Computed values

At the HSE06 level, Ga on Al's site next to Zn on Al's site in wurtzite AlN (P63mc) (charge +1, spin 1, about Cs symmetry, nucleus: Zn with 4 N at 1.92 to 2.15 Å, part of the defect, 2.15 Å from the atom with the most spin) (remark: the isotropic part lacks core polarization) shows a principal component of A(⁶⁷Zn) with the smallest absolute value of -65.3 MHz, a principal component of A(⁶⁷Zn) with the second-largest absolute value of -66.6 MHz and a ⁶⁷Zn principal hyperfine coupling constant (largest in magnitude) of -72.4 MHz.
At the HSE06 level, Ag replacing Zn complexed with interstitial Li (Ag_Zn–Li_i) in zinc(II) oxide (charge +1, spin 1/2, about Cs symmetry, nucleus: Zn with 4 O at 1.95 to 1.99 Å, 2.97 Å from the atom with the most spin, mean of 2 alike) (remark: the isotropic part lacks core polarization) shows a principal component of A(⁶⁷Zn) with the smallest absolute value of -5.50 MHz, a principal component of A(⁶⁷Zn) with the second-largest absolute value of -6.53 MHz and a ⁶⁷Zn principal hyperfine coupling constant (largest in magnitude) of -8.44 MHz.